Calculated properties

We ran HSE06-D3(BJ)//r2SCAN+rVV10 on the reaction Hf* + 4 F* + PMe3(g) → Hf vacancy + HfF4(PMe3)(g) at a top Hf atom (originally bonded to 6 F) on HfF4 in amorphous form (surface area of 1.39 nm² per cell) (remark: not checked against measurements; one site of one small amorphous model) and found that its net reaction energy per atom removed is 1.75 eV.
We ran DD-RSH-CAM on germanium incorporated on the indium sublattice in Al7InN8 (space group No. 8) (ordered phase of the alloy) and found that its dNN(Ge–N) at q = +1 is 1.85 Å and its Δr(Ge) from the lattice site, q = +1 is 0.02 Å.
When Al on Ge's site in diamond-cubic Ge (space group Fd-3m) (charge -1, no free-carrier scattering, 1e20 defects/cm³) is calculated with PBEsol (partly with r2SCAN force constants) + T-matrix and Boltzmann transport (remark: the same calculation in r2SCAN missed its lab check on dopants that give free carriers; the host's gap nearly or wholly closes in this functional), the phonon thermal conductivity at room temperature with the defect's mass mismatch but unchanged force constants is 45.8 W/(m·K) and the lattice thermal conductivity at room temperature with defect scattering from force-constant changes only is 44.1 W/(m·K).
When strontium incorporated on the silicon sublattice in sinoite (disilicon dinitride oxide) is calculated with HSE, the dNN(Sr–O) at q = +2 is 2.27 Å, the Δr(Sr) from the lattice site, q = +2 is 2.48 Å, the dNN(Sr–O) at q = -1 is 2.18 Å, the Δr(Sr) from the lattice site, q = -1 is 1.98 Å, the dNN(Sr–O) at q = -2 is 2.20 Å and the Δr(Sr) from the lattice site, q = -2 is 0.90 Å.
When the gas-phase dissociation Si(OH)2(OMe)2 → Si(OH)(OMe)2 + OH is calculated with PBE0-D3(BJ)//ωB97X-D3(BJ) (remark: not checked against measurements), the BDE(0 K) is 5.63 eV.
When the reaction CH3C(CH2)C(CH3)CH3* → dmbd* + H* on Ru(10-11) (dmbd: 2,3-dimethylbutadiene) is calculated with harmonic transition-state theory on r2SCAN+rVV10//rev-vdW-DF2 (remark: the same calculation in rev-vdW-DF2 missed its lab check on barriers), the log10 of the forward rate constant in s⁻¹ at 200 °C is 12.3, the log10 of the forward rate constant in s⁻¹ at 300 °C is 12.3, the log10 of the forward rate constant in s⁻¹ at 400 °C is 12.3 and the log10 of the reverse rate coefficient in s⁻¹ per surface site at 300 °C, for unit coverages of the reacting species is 5.7.
We ran HSE06 on r2SCAN geometries on an In atom (neighbours O at 2.09, 2.19, 2.26 and 2.30 Å; nearest metal Zn at 2.90 Å; 1.79 Å from the defect) with the most spin in its sphere at an O vacancy holding one H (charge 0; as H on metal; the missing O was bonded to 2 In and 2 Zn; nearest metals In at 1.8 Å, In at 2.0 Å, In at 2.5 Å, Zn at 2.5 Å and Zn at 2.8 Å) in a-InGaZnO (In:Ga:Zn = 5:1:6) (remark: not checked against measurements; a learned potential made the glass; it may ionize in a larger cell; this method's Ga and In couplings were 30 to 70% too small in two measured radicals; the isotropic part lacks core polarization; this form is never the stable one in HSE06) and found that its ¹¹⁵In Fermi contact hyperfine coupling is 2856 MHz, its ¹¹⁵In HFCC (smallest-magnitude principal component) is 2786 MHz, its principal ¹¹⁵In hyperfine coupling constant of intermediate magnitude is 2792 MHz and its largest-magnitude principal value of the ¹¹⁵In hyperfine tensor is 2990 MHz.
When zirconium substituted on the hafnium site at the 180° domain wall on (100) in ferroelectric Pca2_1 HfO2 (no sign change of the tetragonal X2⁻ mode, polar layers in register, net charge 0, defect at fractional position (0.5, 0, 0.5) of the nonpolar parent, wall area 51 Å² per defect, wall migration by the shift-inside path (O stays in its cation tetrahedron)) is calculated with PBEsol on r2SCAN+rVV10 geometries (remark: not checked against measurements; depends on the cell's width), the energy barrier for moving the defect-free domain wall over the same wall area is 0.321 eV.
When the gas-phase EI fragmentation pathway NiClBr + e⁻ → NiBr + Cl⁺ + 2e⁻ is calculated with B2GP-PLYP-D3(BJ)//ωB97X-D3(BJ) (remark: not checked against measurements), the thermodynamic energy threshold E_thr at 0 K is 16.06 eV.
When the aqueous reaction HF + H8O7Si5 (SMILES O[Si]12O[SiH2]O[SiH](O[SiH2]O1)O[SiH2]O2) → H9FO7Si5 (SMILES O[SiH2]O[SiH]1O[SiH2]O[Si](O)(F)O[SiH2]O1) (undissociated solutes at 1 mol L⁻¹ in pure water, no explicit solvent molecules) is calculated with r2SCAN-D4/SMD//B3LYP-D4 (remark: checked against only a few measurements; the continuum hydrates HF too weakly), the reaction free energy at 25 °C is -19.0 kJ mol⁻¹.
We ran PBE0-D3(BJ)/SMD//B3LYP-D4 with no outer waters and a literature proton hydration energy on the aqueous equilibrium C6H20N4²⁺ ⇌ C6H19N4⁺ + H⁺ (ligand, in any protonation state: triethylenetetramine) (remark: the same calculation in ωB97M-V/SMD missed its lab check; the method's mean absolute error on like measurements is 3.8 log units) and found that its acid dissociation exponent at 25 °C is 9.6.
When the aqueous cleavage of the Si-Ge bond of SiH2(GeH3)-GeH3 (a cluster model of SiGe) by F⁻ with NH4⁺ (3 further explicit waters, etchant at 1 mol/L, its parts already together, direct path with no adduct) is calculated with LC-ωPBE-D3(BJ)/SMD//B3LYP-D4 (remark: this method missed its lab check; rough, as its top isn't a saddle; a lower path may exist; ωB97M-V's barriers for Ge and SiGe are far above those from measured etch rates), the Gibbs energy of activation at 25 °C taken as the largest increase from the reactants or any preceding minimum is 116.8 kJ mol⁻¹ and the common logarithm of the transition-state theory (TST) rate per bond per second with 1 molar pre-associated etchant at 25 °C is -7.7.
We ran HISS on O-vacancy defect near the interface of an amorphous Al2O3 film on amorphous InGa3Zn2O8 (5.0 Å from interface 2 in a-InGa3Zn2O8, coordinated by 2 Ga and 2 Zn, EF at the a-InGa3Zn2O8 VBM, chemical potential referenced to O2 molecules) (remark: one site in one model; not checked against measurements) and found that its defect formation energy in charge state +1 is 1.31 eV and its defect formation energy in charge state 0 is 4.20 eV.
We ran r2SCAN-D4/SMD//B3LYP-D4 on OH⁻ attack on Ge(SiH3)2(OH)–H (molecular model of SiGe) in water with rupture of the Ge–H bond (explicit solvation by 3 further H2O, 1 mol dm⁻³ etchant, by an associative mechanism) (remark: this method missed its lab check) and found that its complexation free energy at 25 °C (reactant complex minus separated reactants) is 3.0 kJ mol⁻¹, its ΔG at 25 °C from the separated reactants to the first transition state (Ge–O bond formation with hydrogen transfer) is 28.9 kJ mol⁻¹, its G_rel of the 1st intermediate (adduct, T = 25 °C, referenced to separated reactants) is 29.5 kJ mol⁻¹, its Gibbs free energy of the second intermediate (bond cleaved, new group on the central atom) relative to the separated reactants at 25 °C is 80.7 kJ mol⁻¹, its ΔG(TS3, H transfer) vs. separated reactants at 25 °C is 75.2 kJ mol⁻¹ and its relative Gibbs energy of the post-reaction complex (25 °C, separated reactants as zero) is -3.7 kJ mol⁻¹.
When the gas-phase dissociative ionization e⁻ + TaCl(OEt) → TaCl⁺ + OEt + 2 e⁻ is calculated with ωB97M-V//ωB97X-D3(BJ) (remark: not checked against measurements; a ground state's spin is unsure; spin-contaminated; a structure keeps a stray imaginary mode), the thermodynamic energy threshold E_thr at 0 K is 12.97 eV.
We ran r2SCAN with HSE06 band edges on Al on Zr's site in ZrSiO4 (space group I41/amd) (remark: this method missed its lab check) and found that its maximum stable charge state is 1 e and its lowest stable net charge is -1 e.